Ag3NbS4 [Pmn21, No. 31] was studied in r2SCAN, where its pressure coefficient of the band gap dE_g/dP equals -37.8 meV/GPa, its calculated ∂Eg/∂(ln V) equals 1.93 eV, its calculated aV (lowest direct gap) equals 2.20 eV and its modulus of hydrostatic compression equals 51.1 GPa.
Within r2SCAN+rVV10, Sr2SnS4 [Pnma, No. 62] is found to have a pressure coefficient of the band gap dE_g/dP of 9.2 meV/GPa, a calculated ∂Eg/∂(ln V) of -0.34 eV, a calculated aV (lowest direct gap) of -0.34 eV and a modulus of hydrostatic compression of 36.9 GPa.